Computed values

Crystal & Symmetry & Case & Functional & Remark & Calculated electronic band gap [eV] & experiment \\
\hline
GaB$_{2}$N$_{3}$ & Cmcm & - & hybrid DFT (HSE06) & - & 3.83 & - \\
TiSi$_{2}$O$_{6}$ & C222 & on the lattice of SnSi2O6 & DFT (PBE) & - & 3.86 & - \\
Pb3TeO6 & Cmcm & - & r2SCAN+rVV10 & - & 1.41 & - \\
ordered Al$_{0.5}$Ga$_{0.5}$As & Pmn2$_{1}$ & - & DFT (PBEsol) & - & 1.02 & - \\
2H-AgGaO2 & P63/mmc & -1.2% biaxial strain in the (0001) plane & GW (G₀W₀@PBE) & - & 1.66 & unstrained AgGaO2 (β, cristobalite type): band gap 2.18 eV \\
zinc-blende GaAs & F-43m & +4.5% uniaxial strain along [110], other dimensions held & hybrid DFT (HSE06) & - & 0.56 & unstrained GaAs (cubic, F-43m): band gap 1.42 eV (direct) \\
ordered Ba$_{0.5}$Sr$_{0.5}$Hf$_{0.5}$Ti$_{0.5}$O$_{3}$ & F-43m & -0.75% biaxial strain in the (001) plane & DFT (PBEsol) & - & 2.46 & - \\
Mn$_{4}$O$_{3}$S$_{3}$ & R32 & +3% biaxial strain in the (0001) plane & HSEsol & doubtful: the step to a band edge, which was taken from another method's bands, may not hold here & 0.78 & - \\